crystal; space group; case; functional; result; measured
BaCaZn; P4/nmm, #129; -; HSE06; lowest optical phonon at the zone centre (negative if imaginary) 28.90 cm⁻¹; -
Cs2Bi2O5; P1, #1; -; PBEsol; "lowest optical phonon at the zone centre (negative if imaginary) 34.38 cm⁻¹; mean electronic relative permittivity 4.418; long-wavelength refractive index (mean over directions) 2.102"; -
BaN6; Fddd; -; r2SCAN+D3(BJ); "lowest optical phonon at the zone centre (negative if imaginary) 41.82 cm⁻¹; mean electronic relative permittivity 2.887; long-wavelength refractive index (mean over directions) 1.699"; -
scheelite-type CaMoO4; -; (110) biaxial strain, ε = +1%; PBEsol; "lowest optical phonon at the zone centre (negative if imaginary) 102.8 cm⁻¹; mean electronic relative permittivity 4.039; long-wavelength refractive index (mean over directions) 2.010"; unstrained CaMoO4 (powellite, tetragonal, I41/a): refractive index = 1.974 (at 589 nm)
4H-Ag; -; uniaxial strain ∥ [11-20]: +2.4%, transverse dimensions constant; PBEsol; lowest optical phonon at the zone centre (negative if imaginary) 50.82 cm⁻¹; -
Ga5P2Sb3; R3m; -; PBEsol; "lowest optical phonon at the zone centre (negative if imaginary) 35.32 cm⁻¹; mean lattice thermal conductivity at 300 K 14.96 W/(m K); lattice thermal conductivity across the c axis at 300 K 16.82 W/(m K); mean lattice thermal conductivity at 300 K with a single isotope of each element 15.25 W/(m K)"; -
HfZrCo2Zn; Imm2, #44; uniaxial strain ∥ [010]: +2.25%, transverse dimensions constant; MACE-MPA-0 (machine-learned potential); lowest optical phonon at the zone centre (negative if imaginary) 99.14 cm⁻¹; -
tetragonal MoO2; -; sheared by +3.6% between the [110] and [001] axes; SevenNet-l3i5 (machine-learned potential); lowest optical phonon at the zone centre (negative if imaginary) 124.4 cm⁻¹; -